Simulation summary

## rhombohedral ordered Si0.5Ge0.5 (space group R3, rhombohedral), neutral Ge_Si center (next to 4 Ge), 32-site supercell, μ_Ge at the Ge-rich limit
r²SCAN results
formation energy: 0.36 eV

## tetragonal La2Sc2BiSb (space group I4mm, tetragonal)
AM05 results
lowest optical phonon at the zone centre (negative if imaginary): 65.30 cm⁻¹

## tetragonal Sc2Zn2Sn (space group P4/mbm, tetragonal), neutral V_Sn center, simulation box of 30 atoms
r²SCAN+SOC results
density of states within about 0.4 eV of the Fermi level: 0.535 states/eV per atom

## tetragonal YCuBi2 (space group P4/nmm, tetragonal), (100) slab, 6.7 Å thick
HSE06 results
work function: 4.26 eV

## Hf3CoGa3 (space group C2/m), (100) surface, 9.3 Å film
PBEsol results
density of states within about 0.2 eV of the Fermi level: 0.670 states/eV per atom

## MgCd3Zn2S6, (10-10) film, approximately 12 Å in thickness, {11-20}-oriented in the parent hexagonal frame, selenium in place of the outermost sulfur
HSEsol results
theoretical band gap: 3.08 eV

## Co3AgCu3 (space group Cm)
MACE-MPA-0 (machine-learned potential) results
volume: 12.5 Å³/atom

## monoclinic W2Co3CuNi2 (space group C2, monoclinic)
LDA results
remark: doubtful: it includes the strain energy of another functional's geometry
energy of mixing from W2Co3Ni3 and W2Co3Cu3 in the R32 structure: -9.419 meV/atom

## ZrFeRhGa (space group F-43m)
MACE-MPA-0 (machine-learned potential) results
formation energy: -0.52 eV/atom

## rhombohedral Cs3Rb2AuBi2 (space group R-3m, rhombohedral), neutral V_Rb center, simulation box of 32 atoms
HISS results
theoretical widest gap near the Fermi level: 0.930 eV
net spin moment of the cell: 1 μB
largest spin moment on one atom: 0.067 μB

## orthorhombic YWC2 (space group Pnma, orthorhombic), Si_C center (next to 2 W), substituted fraction x = 1/16
r²SCAN results
density of states within about 0.4 eV of the Fermi level: 0.305 states/eV per atom

## Ba3Pt4Sn4 (space group I-42m), Ca substituting for Ba, 1 in 9
r²SCAN results
density of states within about 0.4 eV of the Fermi level: 0.569 states/eV per atom

## cubic ScPdNiGa (space group F-43m, cubic), Ta_Sc center, substituted fraction x = 1/8
TASK results
density of states within about 0.4 eV of the Fermi level: 0.525 states/eV per atom

## NaTl2BiI6 (space group R3), Pb substituting for Tl (site 1 of 2), 25% Pb
rSCAN results
net spin moment of the cell: 1 μB
largest spin moment on one atom: 0.245 μB

## orthorhombic Ga2Al2AsSb3 (space group Pmm2, orthorhombic), neutral V_Al center, simulation box of 32 atoms
HSE06 results
theoretical widest gap near the Fermi level: 0.288 eV
theoretical gap between filled and empty levels: 0.000 eV

## orthorhombic scandium oxide chloride (ScOCl) (space group Pmmn, orthorhombic)
HISS results
theoretical band gap: 6.85 eV